{"formula": "CoPS", "sg": "P21/c", "xc": "r2SCAN", "shear modulus [GPa]": 132.7, "Young's modulus E [GPa]": 312}
{"formula": "HfPtSn", "sg": "F-43m", "case": "no spin", "xc": "r2SCAN", "shear modulus [GPa]": 74, "Young's modulus E [GPa]": 190}
{"formula": "YCo2S", "sg": "P4mm", "case": "ISPIN = 1", "xc": "r2SCAN", "shear modulus [GPa]": 66, "Young's modulus E [GPa]": 169}
{"formula": "EuBi2O4I", "sg": "P4/mmm", "xc": "r2SCAN", "shear modulus [GPa]": 39, "Young's modulus E [GPa]": 98}
{"formula": "Tl5Tm2Bi3Te10", "sg": "C2/m", "xc": "r2SCAN+rVV10", "shear modulus [GPa]": 21, "Young's modulus E [GPa]": 52}
{"formula": "ScNiGa", "sg": "Imm2", "case": "ISPIN = 1", "xc": "PBE", "shear modulus [GPa]": 32, "Young's modulus E [GPa]": 87}
{"formula": "EuThRh2H6", "sg": "Fm-3m", "xc": "r2SCAN", "shear modulus [GPa]": 23, "Young's modulus E [GPa]": 65}
{"formula": "EuMg2As2", "sg": "P-3m1", "xc": "r2SCAN", "shear modulus [GPa]": 41.1, "Young's modulus E [GPa]": 98}